DFT results

amorphous InGaZnO₄, O atom (bonded to 1 In, 1 Ga and 1 Zn; 3.23 Å from the defect) at an O vacancy holding one H (charge -1; as H on metal; the missing O was bonded to 2 In and 2 Zn; nearest metals In at 2.0 Å, Zn at 2.0 Å, In at 2.5 Å, Zn at 2.8 Å and Ga at 3.6 Å) by HSE06 on r2SCAN geometries (remark: such values missed their lab check; a learned potential made the glass; it may ionize in a larger cell; metals trap two of the electrons, and in HSE06 such forms are almost never as stable as charge +1) -> C_Q(¹⁷O) 5.35 MHz
amorphous In-Ga-Zn oxide (In:Ga:Zn = 1:3:6), O atom (bonded to 1 In, 1 Ga and 1 Zn; to 1 In, 1 Ga and 2 Zn without the defect; 2.65 Å from the defect) at interstitial H (charge -1; as H on metal; nearest metals Zn at 1.7 Å, Zn at 1.7 Å, Zn at 2.9 Å, Ga at 3.0 Å and Zn at 3.3 Å) by r2SCAN meta-GGA (remark: such values missed their lab check; a learned potential made the glass; usually not the lowest form at this charge; includes a lasting rearrangement of the glass) -> C_Q(¹⁷O) 4.51 MHz, quadrupole asymmetry parameter η 0.51
θ-aluminum(III) oxide (C2/m), nearest-neighbor V_Al–Hᵢ pair, ground-state structure at each charge state q by HSE06 hybrid DFT (remark: not checked against measurements) -> (0/−1) CTL above the VBM 1.03 eV, pressure derivative of the (0/-1) level position above the valence-band maximum -13 meV/GPa, d(EC − ET)/dp, 0/-1 level 58 meV/GPa
Σ3 (110) twist grain boundary in fluorite CoSi2 by PBEsol + Landauer transport (remark: the same calculation in r2SCAN missed its lab check on pure metals' clean boundaries) -> AR 1.68 fΩ m², R̄ 57.5 %, G/A (Landauer) 0.3420 ×10¹⁵ S/m²
ferroelectric Pca21-phase Hf₀.₅Zr₀.₅O₂ with uncompensated V_O (1.56% of O sites), zero external stress, random alloy modelled by one Hf₁₆Zr₁₆O₆₃ SQS by DFT-LDA (remark: not checked against measurements) -> lattice parameter a 5.197 Å, unit-cell dimension along the b axis 4.997 Å, cell length c 5.004 Å
the gas-phase ion-pair formation e⁻ + InH2(SMe) → InH(SMe)⁺ + H⁻ + e⁻ by CCSD(T)//ωB97X-D3(BJ) (remark: not checked against measurements) -> Eth (thermochemical, 0 K) 8.98 eV
wurtzite aluminium nitride, nearest-neighbor C_N–V_Al pair, charge -1, spin 1/2, about Cs symmetry, nucleus: Al with 4 N at 1.86 to 1.89 Å, 1.89 Å from the atom with the most spin by PBEsol on HSE06 geometries (remark: this charge is never the stable one; the isotropic part lacks core polarization) -> isotropic ²⁷Al HFCC -18.1 MHz, axial part b of the aluminum-27 hyperfine interaction (A∥ = A_iso + 2b) 0.94 MHz
α-quartz silicon(IV) oxide (P3₂21), nearest-neighbor As_Si–V_O pair, μ_tot(q = +1) = 0 μB, μ_tot(q = 0) = 1 μB, q = 0 in a metastable atomic configuration by r2SCAN meta-GGA -> ΔQ (+1/0) 9.37 amu^½ Å, maximum ionic displacement between the +1 and 0 charge states 0.87 Å
amorphous Si3N4 with 4.3 NH2 and 4.3 NH per nm², dimethylbis(methylcyclopentadienyl)hafnium adsorbed on a full inhibitor layer of acetic acid (bound by AcOH + NH2* → C2H3O2* + NH3; 4.3 per nm²), less one molecule per cell,, 1.16 nm² cell by transition-state theory on HSE06-D3(BJ)//r2SCAN+rVV10 (remark: not checked against measurements; crowded by its periodic images; one patch of a glass that a learned potential made; the slab has a lower form; with estimated vibrations) -> activation energy for molecular desorption from the Arrhenius equation at 250 °C 0.87 eV, 150 °C rate constant for desorption as the intact molecule, as log10(k/s⁻¹) 8.0, 250 °C rate constant for desorption as the intact molecule, as log10(k/s⁻¹) 10.0, 350 °C rate constant for desorption as the intact molecule, as log10(k/s⁻¹) 11.3
adsorbate-free W(110) against non-crystalline Si₃N₄ with 4.3 NH₂ and 4.3 NH per square nanometre, initial uptake of Hf(NO3)4 with no inhibitor, at 10 Pa precursor by transition-state theory on optB88-vdW//r2SCAN+rVV10 (no better than guessing on published processes) (remark: r2SCAN+rVV10 missed its lab check on sticking probabilities; first steps on ideal surfaces, not a film's selectivity; one patch of a glass that a learned potential made; the slab has a lower form; this approach missed its lab check on selectivity; uptake on Si3N4 may be too high; uptake on W(110) may be too high) -> lg of the substrate-to-substrate uptake rate ratio, W(110) divided by Si₃N₄, T = 150 °C 0.0, lg of the substrate-to-substrate uptake rate ratio, W(110) divided by Si₃N₄, T = 250 °C 0.5, lg of the substrate-to-substrate uptake rate ratio, W(110) divided by Si₃N₄, T = 350 °C 1.4
Si(001)-2×1, clean, simulated with four surface dimers per cell, reaction Ge2H6(g) → GeH3* + GeH3* (dissociative adsorption; the two halves go to facing atoms of two dimer rows) at whichever two nearby dimer atoms give the lowest path (bare Si and bare Si), 1.18 nm² simulation cell by HSE06-D3(BJ)//r2SCAN+rVV10 (remark: r2SCAN+rVV10 missed its lab check on barriers; a spin crossing wasn't calculated; a state with two lone dangling bonds may have a lower, spin-polarized form; its electronic state is in doubt) -> activation energy of the reverse reaction 2.04 eV
an adlayer of NH2 on Si-terminated TiSi(210) (axes b < c < a), 0.97 nm² cell by optB88-vdW//rev-vdW-DF2 (remark: not checked against measurements; the surface itself rearranges; at best metastable in rev-vdW-DF2) -> adlayer formation energy per adsorbate at 14.4/nm², with gaseous NH₃ and H₂ as reference states -0.17 eV
bixbyite diindium trioxide, Zr_In, Wyckoff position 24d, coordinated by 6 O at an average distance of 2.19 Å by HSE06 + a hydrogenic model with r2SCAN's band mass (remark: less sure for a partly filled d or f shell; the host's gap may be too narrow; this method missed its lab check) -> (+1/0) CTL above the VBM 2.58 eV, (+1/0) CTL below the CBM 0.03 eV
acid dissociation [Ga(OH)(H₂O)₅]²⁺ ⇌ [Ga(OH)₂(H₂O)₄]⁺ + H⁺ in water by ωB97M-V/SMD//B3LYP-D4 with 12 explicit outer waters (remark: this method missed its lab check; the method's mean absolute error on like measurements is 1.6 log units; a structure keeps a stray imaginary mode) -> ionisation constant pKa at 25 °C 4.0, standard Gibbs free energy of reaction at 25 °C 22.9 kJ mol⁻¹
bare NiAl(110), surface Ni atom (bonded to 6 Al and 4 Ni, and to C of the adsorbate; level with the adsorbate-free surface's top heavy atom; Ni-Al 2.47 to 2.56 Å, Ni-Ni 2.83 to 2.92 Å, Ni-adsorbate C 1.94 Å) beside reacted W(CO)6 (split into C5O5W (on Al and Ni) and CO (on Ni)), coverage 1.08 per nm² by r2SCAN on r2SCAN+rVV10 geometries (remark: other products may be lower) -> net Bader charge of the nickel atom in the ground state -1.18 e, final-state partial charge on Ni from Bader analysis, including the charge of the core hole -0.53 e
gaseous ZnCp2, name: bis(cyclopentadienyl)zinc by ωB97M-V without VV10//ωB97X-D3(BJ) -> permanent dipole moment (PDM) 1.68 D
(321) twin boundary in rutile TiO2 by DFT (PBEsol) (remark: not checked against measurements; may depend on the cell's size; a lower structure may exist; the boundary is a wide layer) -> excess energy of the grain boundary per unit area 0.667 J/m2
amorphous 5:1:3 indium-gallium-zinc oxide, O atom (neighbours Ga at 1.86 Å (which has 4 O), In at 2.10 Å (5 O), In at 2.27 Å (6 O); 2.73 Å from the defect) at an O vacancy (charge +2; the missing O was bonded to 1 In, 1 Ga and 2 Zn; nearest metals Zn at 2.0 Å, Zn at 2.3 Å, In at 2.6 Å, Ga at 2.9 Å and Ga at 3.2 Å), 1 eV line broadening, absolute energy scale set by the measured peak of ZnO by LAK with a full core hole on r2SCAN geometries (remark: not checked against measurements; a learned potential made the glass; includes a lasting rearrangement of the glass) -> absolute height of the 1st of 4 peaks in the oxygen K-edge absorption spectrum 1.12 Mb, σ_abs at O K-edge peak 2 of 4 0.78 Mb, photoabsorption cross-section σ at the 3rd of 4 O K-edge peaks 0.65 Mb, oxygen K-edge X-ray absorption cross section at peak 4 of 4 0.38 Mb
H-covered GaN(0001)-2×2 with N adatoms, reaction H* + H* → H2(g) (recombinative desorption) at an adatom and the nearest rest atom (N-H and Ga-H), 1.05 nm² cell by transition-state theory on rev-vdW-DF2//r2SCAN+rVV10 (remark: r2SCAN+rVV10 missed its lab check on barriers) -> log10[k(700 °C)/s⁻¹] -0.9, log10[k(900 °C)/s⁻¹] 1.6, log10[k(1100 °C)/s⁻¹] 3.3
gas-phase dissociative electron attachment e⁻ + ZrF2(NMe2) → ZrF(NMe2)⁻ + F by CCSD(T)//ωB97X-D3(BJ) (remark: not checked against measurements) -> Eth (thermochemical, 0 K) 6.22 eV
lanthanum-doped wurtzite GaN (41.7% of cation sites), zero external stress, random alloy modelled by one Ga₂₈La₂₀N₄₈ SQS by HSE06 hybrid DFT (remark: not checked against measurements) -> kt² 5.6 %
bare (110) face of tungsten, tetrakis(dimethylamido)hafnium adsorbed on a full inhibitor layer of (dimethylamino)trimethylsilane (bound by SiMe3(NMe2) → SiC5H14N* + ½ H2; 2.0 per nm²), 1.48 nm² periodic slab model by r2SCAN+rVV10 -> closest approach of the molecule's Hf to any inhibitor H atom 3.25 Å, h(Hf) of the precursor above the uppermost heavy atom of the unperturbed layer 2.4 Å, net Bader charge of the adsorbed molecule 0.00 e
gaseous SiCl3(OCH2CF3)⁻, doublet, anion of: trichloro(2,2,2-trifluoroethoxy)silane by ωB97X-D3(BJ) -> energy of zero-point vibrations 1.430 eV
the gas-phase dissociation HfCl3(NHMe)⁺ → HfCl2(NHMe) + Cl⁺ by ωB97M-V//ωB97X-D3(BJ) (remark: not checked against measurements) -> dissociation energy at 0 K 9.26 eV
ordered Ga₀.₁₂₅Al₀.₈₇₅N (Cm), Ni_Al, ordered alloy, Wyckoff position 2a, coordinated by 4 N at an average distance of 1.90 Å by DD-RSH-CAM (remark: this method missed its lab check on levels) -> ZPL energy for electron capture by the 0 charge state 3.79 eV, Franck-Condon shift dFC for capture of an electron by a center of charge 0 0.83 eV, avg. phonon energy (e⁻ capture at q = 0) 89 meV, lower limit on the Huang–Rhys factor for electron capture by a center of charge 0 9.4, classical NMP barrier (e⁻ capture, initial charge state 0) 2.62 eV, peak emission energy Eem for electron capture at charge 0 (if radiative) 2.95 eV
interstitial H in amorphous In-Ga-Zn oxide (In:Ga:Zn = 2:1:3), 162-atom sample no. 7, Fermi level at the conduction band minimum, against ½H2 by HSE06 (relaxed in HSE06) (remark: a learned potential made the glass; not checked against measurements; includes a lasting rearrangement of the glass) -> formation energy of a hydroxyl with two nearby trapped electrons at the most stable site in charge state -1 -0.73 eV
clean TiN (100) facet, reaction [C4H7O]* + MoF6 → F* + [C4H7O]MoF5* at a full inhibitor layer of butanal (bound by butanal → C4H7O* + ½ H2; 5.6 per nm²), less one molecule per cell,, 1.78 nm² supercell, gas pressure 10 Pa by transition-state theory on optB88-vdW//r2SCAN+rVV10 (remark: not checked against measurements; a lower path may exist; from a constrained structure, not a true saddle; the product can fall back, so it assumes a further step that takes 1 s; the top may be a constrained point on the way into the layer; with estimated vibrations) -> log10(r_net / s⁻¹) per site at 250 °C, competing reactions neglected -11.1, log10(r_net / s⁻¹) per site at 400 °C, competing reactions neglected -8.6, log10(r_net / s⁻¹) per site at 550 °C, competing reactions neglected -7.0
Nb₂CS MAX phase, geometry optimized at the r²SCAN level by LAK + Boltzmann transport with a constant mean free path (remark: not checked against measurements) -> relative resistivity change in a transverse magnetic field (orbital effect, averaged over three axes, B times mean free path of 100 T nm) 1.9 %, relative resistivity change in a transverse magnetic field (orbital effect, averaged over three axes, B times mean free path of 1000 T nm) 51 %, longitudinal orbital magnetoresistance Δρ/ρ at Bℓ = 100 T nm, averaged over three axes 0.54 %, longitudinal orbital magnetoresistance Δρ/ρ at Bℓ = 1000 T nm, averaged over three axes 11 %
silicon (amorphous, hydrogenated, 10 at.% H, cell formula H₁₂Si₁₀₈), one triplet O2 molecule, energetically preferred site in one glass model, centered 2.51 Å from the nearest atom of the unperturbed network, closest approach O–H at 2.53 Å, guest at rest by r2SCAN+rVV10 (remark: a learned potential made the glass; the search can miss sites where the gas takes an electron or reacts; for the intact gas, which may also react with the glass; another electronic state may be lower) -> q_Bader(molecule) -0.09 e, integrated spin density on the molecule divided by the free-molecule value 0.97, intramolecular bond length 1.230 Å, maximum atomic displacement of the glass 0.11 Å, strain energy E_strain of the host glass 0.01 eV
reaction in which H₂O₂ in water oxidizes the gallium–arsenic bond of the GaAs model cluster Ga(OH)₂(H₂O)-AsH₂, 1 further explicit water, etchant at 1 mol/L, multistep oxidation by LC-ωPBE-D3(BJ)/SMD//B3LYP-D4 (remark: this method missed its lab check; includes the metal's uptake of water; the metal may hold too few waters) -> ΔG(separated reactants → reactant complex) at 25 °C 9.0 kJ mol⁻¹, Gibbs energy of the first transition state relative to the separated reactants (As-O forms, O-O breaks and 2 H transfers, 25 °C) 133.9 kJ/mol, Gibbs energy of the intermediate relative to the separated reactants (with the bond whole and no new group other than water on the metal after the oxidant has split, 25 °C) -286.7 kJ/mol, relative Gibbs energy of the post-reaction complex (25 °C, separated reactants as zero) -309.8 kJ mol⁻¹
amorphous oxide of In and Ga in the atomic ratio 1:5, O atom (bonded to 3 Ga; 3.69 Å from the defect) at interstitial H (charge -1; as a hydroxyl; nearest metals Ga at 2.5 Å, In at 2.6 Å, Ga at 2.7 Å, Ga at 3.0 Å and Ga at 3.1 Å) by HSE06 on r2SCAN geometries (remark: such values missed their lab check; a learned potential made the glass; metals trap two of the electrons, and in HSE06 such forms are almost never as stable as charge +1) -> C_Q(¹⁷O) 4.98 MHz
wurtzite ZnO (P63mc), Se on O's site, neutral, 1e20 defects/cm³, averaged over directions by PBEsol (partly with r2SCAN force constants) + T-matrix and Boltzmann transport (remark: the same calculation in r2SCAN missed its lab check) -> κL reduction at room temperature 35 %, additional thermal resistivity at room temperature 12 m K/kW